SevenNet-0 (machine-learned potential) gives TiMoNi2Zn2 in P-3m1 an elastic constant C44 of 36.02 GPa, a Poisson's ratio (Hill average) of 0.395, a longitudinal speed of sound in a polycrystal of 5.195 km/s, a transverse speed of sound in a polycrystal of 2.164 km/s and an elastic Debye temperature of 306.8 K.

PET-MAD-S 1.6 (machine-learned potential) predicts that Cd2Hg3Zn3S8 (cadmium mercury zinc sulfide) in P3m1, no. 156 has an elastic constant C44 of 15.96 GPa, a Poisson's ratio (Hill average) of 0.363, a longitudinal speed of sound in a polycrystal of 3.905 km/s, a transverse speed of sound in a polycrystal of 1.809 km/s and an elastic Debye temperature of 212.2 K.

PET-OMat-S (machine-learned potential) predicts that SnFe3Ge2 (tin iron germanide) in P6/mmm, no. 191 has an elastic constant C44 of 56.34 GPa, a Poisson's ratio (Hill average) of 0.257, a longitudinal speed of sound in a polycrystal of 4.873 km/s, a transverse speed of sound in a polycrystal of 2.786 km/s and an elastic Debye temperature of 370.9 K.

MACE-MPA-0 (machine-learned potential) gives intermetallic CaSc2Pt3 in P4/mmm, no. 123 an elastic constant C44 of 38.09 GPa, a Poisson's ratio (Hill average) of 0.325, a longitudinal speed of sound in a polycrystal of 3.683 km/s, a transverse speed of sound in a polycrystal of 1.874 km/s and an elastic Debye temperature of 233.7 K.

PET-OMat-S (machine-learned potential) gives intermetallic MoRuNi2 in I4/mmm, no. 139 an elastic constant C44 of 151.7 GPa, a Poisson's ratio (Hill average) of 0.298, a longitudinal speed of sound in a polycrystal of 6.085 km/s, a transverse speed of sound in a polycrystal of 3.262 km/s and an elastic Debye temperature of 465.1 K.

DFT-HSE06 gives TaNiCuAl in F-43m an elastic constant C44 of 97.81 GPa, a Poisson's ratio (Hill average) of 0.345, a longitudinal speed of sound in a polycrystal of 5.210 km/s, a transverse speed of sound in a polycrystal of 2.535 km/s and an elastic Debye temperature of 356.2 K.

DFT (LDA) predicts that half-Heusler TiIrAs has an elastic constant C44 of 83.74 GPa, a Poisson's ratio (Hill average) of 0.346, a longitudinal speed of sound in a polycrystal of 5.215 km/s, a transverse speed of sound in a polycrystal of 2.532 km/s and an elastic Debye temperature of 332.6 K.

GFN1-xTB (tight binding) gives Ga3AlP3Sb in R3m, no. 160 an elastic constant C44 of 28.10 GPa, a highest zone-centre vibration of the computed cell of 365.1 cm⁻¹, a Poisson's ratio (Hill average) of 0.301, a Vickers hardness (empirical estimate) of 4.683 GPa, a longitudinal speed of sound in a polycrystal of 5.219 km/s and a transverse speed of sound in a polycrystal of 2.783 km/s.

PET-MAD-S 1.6 (machine-learned potential) predicts that MgIn2GeN4 in I-42m, no. 121 has an elastic constant C44 of 111.3 GPa, a Poisson's ratio (Hill average) of 0.286, a longitudinal speed of sound in a polycrystal of 6.438 km/s, a transverse speed of sound in a polycrystal of 3.523 km/s and an elastic Debye temperature of 489.5 K.

PET-MAD-S 1.6 (machine-learned potential) predicts that BeZnS2 (beryllium zinc sulfide) in I-42d, no. 122 has an elastic constant C44 of 64.38 GPa, a Poisson's ratio (Hill average) of 0.256, a longitudinal speed of sound in a polycrystal of 6.565 km/s, a transverse speed of sound in a polycrystal of 3.760 km/s and an elastic Debye temperature of 485.2 K.

DFT-PBEsol predicts that intermetallic BaAu in R-3m, no. 166 has an elastic constant C44 of 4.25 GPa, a Drude plasma energy (in the basal plane) of 2.715 eV, a resistivity times mean free path, ρλ (mean over directions) of 34.06 10⁻¹⁶ Ω m², a resistivity times mean free path, ρλ (in the basal plane) of 34.98 10⁻¹⁶ Ω m², a resistivity times mean free path, ρλ (along c) of 32.36 10⁻¹⁶ Ω m² and a Poisson's ratio (Hill average) of 0.334.

Hartree-Fock predicts that K3InCl6 (potassium indium chloride) in R-3, no. 148 has an elastic constant C44 of 6.71 GPa, a Poisson's ratio (Hill average) of 0.295, a longitudinal speed of sound in a polycrystal of 3.312 km/s, a transverse speed of sound in a polycrystal of 1.787 km/s and an elastic Debye temperature of 183.1 K.

SevenNet-0 (machine-learned potential) gives LaPtAs (lanthanum platinum arsenide) in P63/mmc, no. 194 an elastic constant C44 of 20.24 GPa, a Poisson's ratio (Hill average) of 0.395, a longitudinal speed of sound in a polycrystal of 3.569 km/s, a transverse speed of sound in a polycrystal of 1.487 km/s and an elastic Debye temperature of 176.5 K.

PET-OMat-S (machine-learned potential) gives Ti4GaSiN2 in P-6m2 an elastic constant C44 of 128.4 GPa, a Poisson's ratio (Hill average) of 0.239, a longitudinal speed of sound in a polycrystal of 7.603 km/s, a transverse speed of sound in a polycrystal of 4.451 km/s and an elastic Debye temperature of 628.3 K.

MACE-MPA-0 (machine-learned potential) predicts that Ba2Ca2As2O in I4/mmm, no. 139 has an elastic constant C44 of 22.52 GPa, a Poisson's ratio (Hill average) of 0.209, a longitudinal speed of sound in a polycrystal of 4.161 km/s, a transverse speed of sound in a polycrystal of 2.524 km/s and an elastic Debye temperature of 274.5 K.

PET-OMat-S (machine-learned potential) gives intermetallic BaPdAgGa in R3m, no. 160 an elastic constant C44 of 12.90 GPa, a Poisson's ratio (Hill average) of 0.349, a longitudinal speed of sound in a polycrystal of 3.189 km/s, a transverse speed of sound in a polycrystal of 1.537 km/s and an elastic Debye temperature of 174.0 K.